Simulation summary

barium hafnium oxide (Ba2HfO4) in I4/mmm, (001)-oriented surface, 20.0 Å thick | DFT-r2SCAN | mean nearest-neighbour distance: 2.265 Å | extent of the slab's atomic coordinates along the surface normal: 17.64 Å | shortest interatomic distance d_min: 2.057 Å
Cd5STe4 (11-20) surface in R3m, 9.0 Å thick | DFT-r2SCAN | mean nearest-neighbour distance: 2.705 Å | extent of the slab's atomic coordinates along the surface normal: 7.544 Å | shortest interatomic distance d_min: 2.484 Å